Computed values

## Ti3VNiZn (Imm2)
DFT-HSE06 results
remark: doubtful: it relaxed to a cell whose proportions differ from the given one's by over 8%
calculated band-gap energy: 0.00 eV

## orthorhombic MgSiO3 perovskite
SCAN+rVV10 results
calculated direct gap E_g,dir: 7.025 eV
experiment: MgSiO3 (enstatite, Pbca): band gap = 8.8 eV (300 K, normal-incidence specular reflectance)

## Nb4AuZnC2 (P-6m2)
DFT-PBEsol results
C33: 285.5 GPa
C44: 86.82 GPa
ν (Hill average): 0.292
longitudinal sound speed in the polycrystalline material: 5.765 km/s
aggregate shear-wave velocity V_S: 3.126 km/s
θ_D from elastic constants: 426.5 K

## CrP (I4_1md), on the lattice of VP
LDA (VWN) results
total magnetic moment per atom: 0.00 Bohr magnetons per atom

## ZnCd4SSe4 (Imm2)
r²SCAN+D4 results
remark: doubtful
average ε_∞: 6.357
long-wavelength refractive index n_∞ averaged over polarisation directions: 2.521

## TiV6Ga (Amm2)
HSE03+SOC results
calculated band-gap energy: 0.00 eV

## Ti6Ga2O (Fm-3m)
MS2 results
atomic volume: 14.7 Å^3/atom

## Hg4SSe2Te (R3m)
DFT-HSE06 results
formation energy from the elements: -0.27 eV per atom

## LiCaAs (P-6m2)
DFT-PBEsol results
atomic volume: 20.9 Å^3/atom

## ScSb3STe5 (Pm)
r²SCAN+D3(BJ) results
density: 5.771 g/cm3
mean nearest-neighbour distance: 2.820 angstrom
cell length a: 7.352 angstrom
b-axis length: 4.130 angstrom
unit-cell parameter c: 10.54 angstrom
cell angle beta (conventional cell): 103.8 °

## CsKOsO4 (I-4)
r²SCAN+D3(BJ) results
calculated direct gap E_g,dir: 1.868 eV

## In3AlP3Sb (R3m), +1.12% shear strain between [0001] and [11-20]
PET-OMat-S (machine-learned potential) results
lowest optical-branch frequency at the BZ center (negative for an imaginary mode): 34.97 1/cm

## WMo2AlC2 (P63/mmc)
SevenNet-0 (machine-learned potential) results
remark: without LO-TO splitting
highest optical phonon frequency at Γ: 586 1/cm

## RbH (P63/mmc)
DFT-PBEsol results
lowest optical-branch frequency at the BZ center (negative for an imaginary mode): 55.03 1/cm
average ε_∞: 2.983
long-wavelength refractive index n_∞ averaged over polarisation directions: 1.727
double refraction (n_e − n_o): 0.030

## LiIn2SbTe2 (I-4m2), +0.75% biaxial strain in the (110) plane
DFT-HSE06 results
calculated direct gap E_g,dir: 1.076 eV
energy relative to the unstrained structure: 0.462 meV atom⁻¹
mean in-plane normal stress in the tension-positive convention: 0.291 GPa

## Sr2AgZn (Amm2)
DFT-r2SCAN results
mean density of states in a window of roughly ±0.2 eV centred on E_F: 0.666 states/eV per atom
average Fermi velocity: 4.394 10⁵ m/s

## GeSi6C (R3m), +2.4% uniaxial strain along [1-100], other dimensions held
DFT-r2SCAN results
remark: without LO-TO splitting
highest optical phonon frequency at Γ: 736 1/cm

## MgScRhSn (F-43m)
DFT-PBEsol results
formation energy from the elements: -0.53 eV per atom

## Zn2Si (Fm-3m), -2% biaxial strain in the (001) plane
DFT (LDA) results
atomic volume: 15.6 Å^3/atom

## AlGa3Se4F4 (P3m1), on the lattice of AlGa3S4F4
DD-RSH-CAM results
calculated band-gap energy: 4.80 eV

## Ni2AuAg (Fm-3m)
DFT-HSE06 results
calculated band-gap energy: 0.00 eV

## K3VSe4 (I-43m)
TM results
formation energy from the elements: -1.05 eV per atom

## Ba2ScAuO4 (P4/mmm)
SCAN+rVV10 results
formation energy from the elements: -2.88 eV per atom

## InAl3AsSb3 (R3m)
SevenNet-0 (machine-learned potential) results
formation energy from the elements: -0.21 eV per atom